sphalerite ZnSe, K on Zn's site by r²SCAN with HSE06 band edges + a polaron self-interaction correction (remark: may be too deep; the host's gap may be too narrow; this method missed its lab check) -> transition level above valence band (0/-1) 0.82 eV, transition level below conduction band (0/-1) 1.60 eV
polar o-phase (Pca21) ZrO2 containing uncompensated O vacancies at a site concentration of 3.12%, (111) film at -2% biaxial strain (Zr32O62 cell), homogeneous polar-to-reversed-polar path via tetragonal symmetry by DFT (r2SCAN) (remark: not checked against measurements) -> switching barrier 41.2 meV per formula unit, energy of the reversed state relative to the start, with the dopants left in place -2.3 meV per formula unit, spontaneous polarization (half the charge switched along c) 58.3 μC/cm²
amorphous indium gallium zinc oxide with an atomic ratio of In:Ga:Zn = 1:1:2, random O atom, without defects by LAK with a full core hole on r²SCAN geometries (remark: such values missed their lab check; a learned potential made the glass) -> scatter (1σ) of the centroid of the O K-edge absorption (over 64 sites) 0.23 eV, centroid of the O K-edge absorption (over 528 to 548 eV, with 1 eV broadening, calibrated to ZnO's measured peak, mean over the 5 sites where it's bonded to 2 Ga and 1 Zn) 538.67 eV, centroid of the O K-edge absorption (over 528 to 548 eV, with 1 eV broadening, calibrated to ZnO's measured peak, mean over the 3 sites where it's bonded to 1 Ga and 3 Zn) 538.76 eV, centroid of the O K-edge absorption (over 528 to 548 eV, with 1 eV broadening, calibrated to ZnO's measured peak, mean over the 5 sites where it's bonded to 2 In, 1 Ga and 1 Zn) 538.54 eV, centroid of the O K-edge absorption (over 528 to 548 eV, with 1 eV broadening, calibrated to ZnO's measured peak, mean over the 6 sites where it's bonded to 2 In and 2 Zn) 538.47 eV
aqueous cleavage of the Ga-O bond of Ga(OH)2(H2O)-OZn(OH)(H2O)2 (a cluster model of an oxide of In, Ga, Zn or Sn, such as IGZO or ITO) by HF with H3O⁺, pathway with the new ligand coordinating to the metal first, 3 additional explicit waters, preformed etchant complex at 1 mol/L by r²SCAN-D4/SMD//B3LYP-D4 (remark: this method missed its lab check; the metal has fewer neighbors than in many solids, so may react far more easily than its film; the metal may hold too few waters; ωB97M-V's barriers on metals are below measured ones; forms with a further bridge, which can be much lower, were left out) -> Gibbs energy barrier at 25 °C (largest rise from the reactants or any minimum reached first) 34.1 kJ/mol, log10 of the Eyring rate per bond in s⁻¹ (25 °C, 1 mol/L of preassociated etchant) 6.8
N* on Ir(111) precovered with 1.9 hfac/nm², 1.61 nm² cell, hfac: hexafluoroacetylacetonate by rev-vdW-DF2 -> shortest bond from adsorbate N to surface Ir 1.95 Å
gaseous RhO, name: rhodium monoxide by binary-encounter-Bethe (BEB) theory on G0W0 levels//ωB97X-D3(BJ) (remark: not checked against measurements) -> total electron-impact ionization cross section at 10 eV 0.285 Å², total electron-impact ionization cross section at 12 eV 0.998 Å², total electron-impact ionization cross section at 15 eV 2.24 Å², total electron-impact ionization cross section at 20 eV 4.07 Å², total electron-impact ionization cross section at 30 eV 6.29 Å², total electron-impact ionization cross section at 50 eV 8.08 Å²
the reaction MoOCl4* → MoOCl3* + Cl* on Mo(110) precovered with 10.7 O per nm², 1.12 nm² cell by RPBE//rev-vdW-DF2 (remark: this method puts whole depositions too far uphill; the layer rearranges into a higher form than its reference, and a lower one may exist; a pose with a barely broken bond is lower; an adsorbed state may be short-lived; it may split as it lands; a ligand has nearly left the adsorbed molecule; the layer has a lower arrangement that the search missed) -> reaction energy (each species adsorbed separately) -1.37 eV
CoSi2 [Fm-3m, #225], dissolved Rh, chemical-potential range limited by precipitation of the pure elements or by vacancies forming spontaneously, without other compounds as competing phases by PBEsol on r²SCAN geometries (remark: the same calculation in r2SCAN missed its lab check; this route is in doubt) -> equilibrium activation energy of diffusion by Co vacancies, from its most stable site (Co-rich) 5.64 eV, equilibrium activation energy of diffusion by Si vacancies, from its most stable site (Co-rich) 3.92 eV, equilibrium activation energy of diffusion by Co vacancies, from its most stable site (Si-rich) 2.96 eV, equilibrium activation energy of diffusion by Si vacancies, from its most stable site (Si-rich) 6.45 eV
alpha-quartz GeO2 [P3_121, #152], H(i), spin magnetic moments of 0 and 1 μB in charge states +1 and 0, respectively by HISS (remark: one charge is never the lowest (negative U)) -> mass-weighted displacement ΔQ between the charge states (+1/0) 6.52 amu^½ Å, largest displacement of an atom between the charge states (+1/0) 0.49 Å
amorphous GeSe, one H2 molecule, at one cell's lowest site, centred 3.35 Å from the nearest atom of the undisturbed glass, closest contact H to Se 3.09 Å by PBE0-D3(BJ) on r²SCAN+rVV10 geometries (remark: not checked against measurements; a learned potential made the glass) -> solution energy (from the free gas, negative if bound) -0.14 eV
IrF6 + H2O2 → Ir(OOH)F5 + HF (gas-phase protonolysis) by r²SCAN-D4//ωB97X-D3(BJ) (remark: the same calculation in ωB97M-V missed its lab check on transition metals' reaction enthalpies; spin-contaminated; strong spin-orbit coupling is left out) -> reaction enthalpy at 298 K -49.6 kJ/mol
aqueous-phase attack of the HF2⁻ ion that cleaves the Si–N bond of Si(OH)3-NHSiH3 (a cluster representing silicon nitride), etchant at 1 mol/L, no additional explicit waters, associative path by ωB97M-V/SMD//B3LYP-D4 (remark: this method missed its lab check; with so few waters the separated reactants lie too high, so the etchant seems too reactive) -> electronic energy of the reactant complex relative to the separated reactants -46.8 kJ/mol, electronic energy of the first transition state relative to the separated reactants (Si-F forms) -25.0 kJ/mol, electronic energy of the first intermediate relative to the separated reactants (adduct) -44.0 kJ/mol, electronic energy of the second transition state relative to the separated reactants (H transfer) -19.3 kJ/mol, electronic energy of the second intermediate relative to the separated reactants (adduct) -59.5 kJ/mol, electronic energy of the third transition state relative to the separated reactants (Si-N breaks) -39.5 kJ/mol
a-InGaZnO4, O atom (bonded to 2 In, 1 Ga and 1 Zn; 2.88 Å from the defect) at an O vacancy with one H 2.3 Å away (charge -1; as H on metal; the missing O was bonded to 3 In and 1 Ga; the metals nearest to the vacant site are In at 1.9 Å, In at 1.9 Å, Ga at 2.1 Å, In at 2.6 Å and Ga at 3.6 Å) by HSE06 on r²SCAN geometries (remark: such values missed their lab check; a learned potential made the glass; it may ionize in a larger cell; metals trap two of the electrons, and in HSE06 such forms are almost never as stable as charge +1) -> quadrupole coupling C_Q of ¹⁷O 3.43 MHz
clean Si(100)-p(2×2) surface with asymmetric dimers, F atom (bonded to S; one of 4 alike) of intact adsorbed SF4, at a coverage of 0.85/nm² by HSE06 ΔSCF on r²SCAN+rVV10 geometries (remark: not checked against measurements; at best metastable, as a reacted form is lower) -> core-level F 1s binding-energy shift (relative to F bonded to S in gaseous SF4, a mean over 4 such atoms) -4.32 eV
ferroelectric LiNbO3 [R3c], interstitial Cl by r²SCAN with HSE06 band edges (remark: a lower state may be missing; the guest may have taken a host atom's site; an unsure finite-size correction; the host's gap is unsure) -> transition level above valence band (+5/+3) 1.48 eV, transition level below conduction band (+5/+3) 3.55 eV
alpha-Al2O3 [R-3c, #167], Si(Al)-Ge(Al) pair, charge -1, spin 1/2, about C3 symmetry, nucleus: O with 1 Si at 1.77 Å and 2 Al at 1.81 to 1.84 Å, 2.77 Å from the atom with the most spin, mean of 3 alike by DD-PBE0 on HSE06 geometries (remark: this charge is never the stable one) -> isotropic ¹⁷O hyperfine coupling a -28.4 MHz, axial ¹⁷O hyperfine coupling b (A∥ = a + 2b) -4.09 MHz, quadrupole coupling eQVzz/h of ¹⁷O 4.80 MHz, net spin on the atom (in its Voronoi cell) 0.040 electrons